Mg₂AgAu₂ (space group C2/m)
functional: r²SCAN
V_zz at the Au nucleus: 3.56 ×10²¹ V/m²
gold electric field gradient (EFG) asymmetry parameter: 0.75
magnitude of the Au quadrupole coupling constant: 47.0 MHz
maximum gold nuclear quadrupole resonance (NQR) frequency: 25.6 MHz

Cu3AuGe (space group Cmcm)
functional: r²SCAN
V_zz at the Au nucleus: 9.00 ×10²¹ V/m²
gold electric field gradient (EFG) asymmetry parameter: 0.92
magnitude of the Au quadrupole coupling constant: 119 MHz
maximum gold nuclear quadrupole resonance (NQR) frequency: 67.3 MHz

Y₃Mg₃PtZn₂ (space group P6̄2m)
functional: r²SCAN
V_zz at the Pt nucleus: 3.78 ×10²¹ V/m²
platinum electric field gradient (EFG) asymmetry parameter: 0.00

BaFeB (space group P4/nmm)
functional: r2SCAN+rVV10
V_zz at the B nucleus: 1.27 ×10²¹ V/m²
boron electric field gradient (EFG) asymmetry parameter: 0.00
magnitude of the B quadrupole coupling constant: 1.24 MHz
maximum boron nuclear quadrupole resonance (NQR) frequency: 0.622 MHz

LaIrIn2Bi (space group P4/mmm)
functional: r2SCAN+rVV10
V_zz at the La nucleus: -0.11 ×10²¹ V/m²
magnitude of the La quadrupole coupling constant: 0.559 MHz
maximum lanthanum nuclear quadrupole resonance (NQR) frequency: 0.120 MHz
V_zz at the Ir nucleus: 60.9 ×10²¹ V/m²
iridium electric field gradient (EFG) asymmetry parameter: 0.00

La₂CoCuAu (space group Cmcm)
functional: r²SCAN
V_zz at the Au nucleus: 24.7 ×10²¹ V/m²
gold electric field gradient (EFG) asymmetry parameter: 0.54
magnitude of the Au quadrupole coupling constant: 327 MHz
maximum gold nuclear quadrupole resonance (NQR) frequency: 171 MHz

Ti₆Pd₅Pt (space group Immm)
functional: r²SCAN
V_zz at the Pt nucleus: -7.60 ×10²¹ V/m²
platinum electric field gradient (EFG) asymmetry parameter: 0.05

Fe₅Pt₄ (space group I4/mmm)
functional: r²SCAN
V_zz at the Pt nucleus: -5.04 ×10²¹ V/m²
platinum electric field gradient (EFG) asymmetry parameter: 0.07

SrLaAuS3 (space group P21/m)
functional: r2SCAN+rVV10
V_zz at the Au nucleus: 27.9 ×10²¹ V/m²
gold electric field gradient (EFG) asymmetry parameter: 0.17
magnitude of the Au quadrupole coupling constant: 369 MHz
maximum gold nuclear quadrupole resonance (NQR) frequency: 185 MHz

KSr₂OsO₅ (space group Immm)
functional: r²SCAN
V_zz at the Os nucleus: 15.2 ×10²¹ V/m²
osmium electric field gradient (EFG) asymmetry parameter: 0.56
magnitude of the Os quadrupole coupling constant: 316 MHz
maximum osmium nuclear quadrupole resonance (NQR) frequency: 166 MHz

PtBi₄ (space group I4₁/a)
functional: r2SCAN+rVV10
V_zz at the Pt nucleus: 1.65 ×10²¹ V/m²
platinum electric field gradient (EFG) asymmetry parameter: 0.00

Sr2Au3In6 (space group P-62m)
functional: r²SCAN
V_zz at the Au nucleus: -10.0 ×10²¹ V/m²
gold electric field gradient (EFG) asymmetry parameter: 0.87

AuSnS2 (space group R-3m)
functional: r2SCAN+rVV10
V_zz at the Au nucleus: -47.3 ×10²¹ V/m²
gold electric field gradient (EFG) asymmetry parameter: 0.00
magnitude of the Au quadrupole coupling constant: 626 MHz
maximum gold nuclear quadrupole resonance (NQR) frequency: 313 MHz

Y₄Ir₂In₅ (space group P2/m)
functional: r²SCAN
V_zz at the Ir nucleus: 32.3 ×10²¹ V/m²
iridium electric field gradient (EFG) asymmetry parameter: 0.21
magnitude of the Ir quadrupole coupling constant: 637 MHz
maximum iridium nuclear quadrupole resonance (NQR) frequency: 321 MHz

AuSbS (space group P213)
functional: r²SCAN
V_zz at the Au nucleus: -1.62 ×10²¹ V/m²
gold electric field gradient (EFG) asymmetry parameter: 0.00
magnitude of the Au quadrupole coupling constant: 21.5 MHz
maximum gold nuclear quadrupole resonance (NQR) frequency: 10.7 MHz

BaMg₁₀Au₂ (space group Fmmm)
functional: r²SCAN
V_zz at the Au nucleus: -7.97 ×10²¹ V/m²
gold electric field gradient (EFG) asymmetry parameter: 0.37

Co₂Ni₃Ir (space group Cmmm)
functional: r²SCAN
V_zz at the Ir nucleus: -2.20 ×10²¹ V/m²
iridium electric field gradient (EFG) asymmetry parameter: 0.04

Sr₈InSn₂ (space group C2/m)
functional: r²SCAN
V_zz at the In nucleus: 8.25 ×10²¹ V/m²
indium electric field gradient (EFG) asymmetry parameter: 0.49
magnitude of the In quadrupole coupling constant: 154 MHz
maximum indium nuclear quadrupole resonance (NQR) frequency: 25.2 MHz
V_zz at the Sn nucleus: -2.97 ×10²¹ V/m²
tin electric field gradient (EFG) asymmetry parameter: 0.54

NiIr₂Zn₈ (space group Immm)
functional: r²SCAN
V_zz at the Ir nucleus: 17.4 ×10²¹ V/m²
iridium electric field gradient (EFG) asymmetry parameter: 1

PtTe2 (space group R-3m)
functional: r2SCAN+rVV10
V_zz at the Pt nucleus: 8.14 ×10²¹ V/m²
platinum electric field gradient (EFG) asymmetry parameter: 0.00

Ca2IrC (space group P4/mmm)
functional: r²SCAN
V_zz at the Ir nucleus: -88.8 ×10²¹ V/m²
iridium electric field gradient (EFG) asymmetry parameter: 0.00

RhHg₂ (space group P4/mmm)
functional: r²SCAN
V_zz at the Hg nucleus: 40.6 ×10²¹ V/m²
mercury electric field gradient (EFG) asymmetry parameter: 0.83
magnitude of the Hg quadrupole coupling constant: 380 MHz
maximum mercury nuclear quadrupole resonance (NQR) frequency: 211 MHz

LaNiAuSi₂ (space group I4̄m2)
functional: r²SCAN
V_zz at the Au nucleus: -3.87 ×10²¹ V/m²
gold electric field gradient (EFG) asymmetry parameter: 0.00
magnitude of the Au quadrupole coupling constant: 51.2 MHz
maximum gold nuclear quadrupole resonance (NQR) frequency: 25.6 MHz

SrLaPt4 (space group F-43m)
functional: r²SCAN
V_zz at the Pt nucleus: -24.5 ×10²¹ V/m²
platinum electric field gradient (EFG) asymmetry parameter: 0.00